Calculations on PtPdTe4 [C2/m] with PBEsol yield a V/N of 24 A^3/atom.